## interstitial N at the (101)[010] symmetric tilt grain boundary in θ-CuAl2, one solute atom per 0.92 nm²
RPBE results
remark: not checked against measurements; a lower structure of the clean boundary exists
segregation energy from an interstitial site in bulk CuAl2 (negative if bound) (most stable site): -0.47 eV

## interstitial H at the coincidence interface of Al-terminated θ-CuAl2(001) with two sheets of graphene, one solute atom per 1.08 nm², matched at 3:20 surface cells, rotated by 15°, graphene strained by 3.5% and -0.4%
r2SCAN+rVV10 results
remark: not checked against measurements; an idealized interface, with no sites tried inside the graphene
segregation energy from an interstitial site in bulk CuAl2 (negative if bound) (most stable site): -0.54 eV

## interstitial B at the metastable form of the coincidence interface of Al-terminated θ-CuAl2(001) with N-terminated WC-type TaN(0001), 1 solute per 1.08 nm², 3:15 surface unit cell match, twist angle 15°, TaN strain 0.1% and -3.7%
RPBE results
remark: not checked against measurements; an idealized interface, with no sites tried inside the TaN; the clean interface may be only metastable; a lower structure may exist
segregation energy from an interstitial site in bulk CuAl2 (negative if bound) (most stable site): -0.38 eV

## interstitial O at the coincidence interface of Al-terminated θ-CuAl2(001) with TiN(001), 1 solute per 0.72 nm², 1:4 surface unit cell match, twist angle 0°, TiN strain 0.3% and 0.3%
r2SCAN results
remark: not checked against measurements; an idealized interface, with no sites tried inside the TiN
segregation energy from an interstitial site in bulk CuAl2 (negative if bound) (most stable site): -0.26 eV